| formula | space group | system | functional | remark | result | experimental value |
|---|---|---|---|---|---|---|
| AgCuI2 | P-4m2 | - | HSE06 | - | atomic volume 32 Å³/atom | - |
| tetragonal BaCu$_{6}$P$_{2}$ | P4/mmm, no. 123 | - | r2SCAN | - | r2SCAN plasma frequency 4.49 eV; electrical resistivity of a square nanowire 8 nm wide at 300 K (r2SCAN) 28.7 μΩ·cm; Ziman resistivity ρ$_{e}$-ph at T = 77 K (r²SCAN) 3.39 μΩ·cm; phonon-limited (1/ρ)(dρ/dT) at T = 300 K 0.36 % per K; Drude momentum relaxation time at T = 300 K calculated with r²SCAN 12.5 fs; maximum-to-minimum directional resistivity ratio from the r²SCAN functional 1.97 | - |
| rock-salt calcia | - | temperature: 300, bands: hse06, carriers: holes, doping: 19 | perturbation theory (r²SCAN) | - | high-frequency dielectric constant used as input to AMSET 3.5 | - |
| rhombohedral Pd$_{2}$SbI$_{2}$ | R3m, no. 160 | - | r²SCAN+rVV10 | - | formation energy per atom -0.4 eV/atom | - |
| La3Po4 | Cmmm | - | PBEsol, Reuss's bound at 300 K | - | PBEsol-calculated K$_{Reuss}$ at 300 K 33.8 GPa | - |
| rhombohedral RbSn$_{2}$Sb$_{2}$ | R$\bar{3}$m, no. 166 | - | r²SCAN+rVV10 | - | photon-energy span of the hyperbolic band 0.01 eV; CIELAB chroma C*$_{ab}$ 10; CIELAB lightness 70; red–green coordinate a* 4; colour coordinate b* -9; smallest principal plasma frequency ħω_p 1.40 eV | - |
| orthorhombic rubidium germanium triiodide | Pna2$_{1}$, no. 33 | - | r²SCAN+rVV10 | - | formation energy per atom -0.9 eV/atom | - |
| trigonal Cu$_{4}$Zr$_{3}$Te$_{8}$ | P3m1, no. 156 | - | r2SCAN | - | calculated density 6.36 g cm⁻³; cohesive energy E$_{c}$ 3.94 eV/atom; Fermi-level density of states 0.10 per eV per atom | - |
| monoclinic ThCN | C2/m, no. 12 | - | r²SCAN+rVV10 | without LO-TO splitting | ω$_{max}$(Γ) 1891 cm-1 | - |
| monoclinic ordered Rb$_{0.5}$K$_{0.5}$Br$_{3}$ | P2/m, no. 10 | - | r2SCAN | - | formation energy per atom -1.0 eV/atom | - |
| orthorhombic YbNiGa$_{4}$ | Cmcm, no. 63 | - | r2SCAN | - | atomic volume 17 Å³/atom | - |
| LuTe2 | Immm | - | r²SCAN+rVV10 | - | atomic volume 29 Å³/atom | - |
| monoclinic IrSbAs | P2$_{1}$/c, no. 14 | - | r2SCAN | - | calculated density 10.81 g cm⁻³; energy above the lowest-energy combination of other phases -30 meV/atom; cohesive energy E$_{c}$ 4.70 eV/atom | density = 11.04 g/cm³ (arsenopyrite, 298 K) |
| ZnGa2Se4 | C2/m | - | HSE06+D3 | - | net spin moment 0.0 μB/atom | - |
| monoclinic Ti$_{4}$CNF$_{4}$ | P2/m, no. 10 | - | r²SCAN+rVV10 | - | calculated density 4.45 g cm⁻³; energy above the lowest-energy combination of other phases 13 meV/atom; cohesive energy E$_{c}$ 6.19 eV/atom; Fermi-level density of states 0.22 per eV per atom | - |
| hexagonal CeB$_{2}$ | P6/mmm, no. 191 | - | r2SCAN | - | atomic volume 12 Å³/atom | - |